First-principles data

According to SevenNet-0 (machine-learned potential), Zn4Cu5Ag [No. 123] has a min. optical phonon freq. at Γ (imag. as negative) of 48.61 cm-1. According to PBEsol, NiIr4W5 [No. 123] has a min. optical phonon freq. at Γ (imag. as negative) of 53.01 cm-1. At the PET-MAD-S 1.6 (machine-learned potential) level, In5N2AsSb2 [Cm] shows a min. optical phonon freq. at Γ (imag. as negative) of 44.51 cm-1. At the PET-OMAD-S (machine-learned potential) level, TaAu5 [Amm2] shows a min. optical phonon freq. at Γ (imag. as negative) of 37.98 cm-1. At the PBEsol level, Zn2TlCsSb2 [No. 164] shows a min. optical phonon freq. at Γ (imag. as negative) of 37.34 cm-1. At the MACE-MPA-0 (machine-learned potential) level, MgMnSi [P4/nmm] shows a min. optical phonon freq. at Γ (imag. as negative) of 147.0 cm-1. According to MACE-MPA-0 (machine-learned potential), ordered Hf0.25Ti1.75N [No. 44] has a min. optical phonon freq. at Γ (imag. as negative) of 72.73 cm-1. According to PBEsol, TiRu3RhAl3 [P4mm] has a min. optical phonon freq. at Γ (imag. as negative) of 94.62 cm-1. At the PBEsol level, Ir3Si2 [No. 164] shows a min. optical phonon freq. at Γ (imag. as negative) of 141.3 cm-1. According to SevenNet-0 (machine-learned potential), Pd8Ir [No. 139] has a min. optical phonon freq. at Γ (imag. as negative) of 77.68 cm-1. At the PBEsol level, Ta2BaO6 [No. 162] shows a min. optical phonon freq. at Γ (imag. as negative) of 32.23 cm-1, a mean electronic dielectric constant ε_∞ of 4.048, a direction-averaged n(0) of 2.012 and a Δn (n_e − n_o) of -0.275. At the PET-OMat-S (machine-learned potential) level, Cu5Pt2Ge [No. 55] shows a min. optical phonon freq. at Γ (imag. as negative) of 51.58 cm-1. At the MACE-MPA-0 (machine-learned potential) level, NbLa6O12 [No. 148] shows a min. optical phonon freq. at Γ (imag. as negative) of 70.84 cm-1. According to SevenNet-l3i5 (machine-learned potential), RuGdO4 [No. 14] (remark: not the ground state) has a min. optical phonon freq. at Γ (imag. as negative) of 42.07 cm-1. According to PBEsol, Sr2InSn [Fm-3m] has a min. optical phonon freq. at Γ (imag. as negative) of 80.42 cm-1. According to PBEsol, VCa2O4 [No. 55] has a min. optical phonon freq. at Γ (imag. as negative) of -134.9 cm-1. According to MACE-MPA-0 (machine-learned potential), Al4NiRh5 [No. 123] has a min. optical phonon freq. at Γ (imag. as negative) of 73.94 cm-1. According to Stillinger-Weber (force field), HgZn4SeTe4 [R3m] has a min. optical phonon freq. at Γ (imag. as negative) of 30.62 cm-1. At the PET-OMat-S (machine-learned potential) level, GaIn2Mg6 [No. 189] shows a min. optical phonon freq. at Γ (imag. as negative) of 48.38 cm-1. According to PBEsol, Al2B2N3As [No. 8] has a min. optical phonon freq. at Γ (imag. as negative) of 26.33 cm-1. According to MACE-MPA-0+D3(BJ) (machine-learned potential), AgCdInSe3 [Cm] has a min. optical phonon freq. at Γ (imag. as negative) of 22.72 cm-1. According to PBEsol, Zn4Sr2Ba [No. 71] has a min. optical phonon freq. at Γ (imag. as negative) of 55.19 cm-1. At the PET-MAD-S 1.6 (machine-learned potential) level, ZnCsBr3 [No. 12] shows a min. optical phonon freq. at Γ (imag. as negative) of 21.84 cm-1. According to PBEsol, HfZrCoNi [Amm2] has a min. optical phonon freq. at Γ (imag. as negative) of 110.3 cm-1. According to SevenNet-l3i5 (machine-learned potential), SnSc5Te5 [No. 12] has a min. optical phonon freq. at Γ (imag. as negative) of 37.85 cm-1. According to PBEsol, RhCaSi [No. 129] has a min. optical phonon freq. at Γ (imag. as negative) of 163.2 cm-1. According to r2SCAN, Ir2RhCo3 [P3m1] has a min. optical phonon freq. at Γ (imag. as negative) of 72.33 cm-1. At the PBEsol level, In2Au2La [No. 139] shows a min. optical phonon freq. at Γ (imag. as negative) of 43.65 cm-1. According to EAM (force field), Cu3NiCo3 [No. 107] has a min. optical phonon freq. at Γ (imag. as negative) of 79.20 cm-1. At the MACE-MPA-0 (machine-learned potential) level, SnAuPd3 [No. 15] shows a min. optical phonon freq. at Γ (imag. as negative) of 34.99 cm-1. According to PBEsol, Al3BNP3 [No. 8] has a min. optical phonon freq. at Γ (imag. as negative) of 99.31 cm-1. According to PET-OMAD-S (machine-learned potential), AuAsTe [No. 8] has a min. optical phonon freq. at Γ (imag. as negative) of 85.47 cm-1.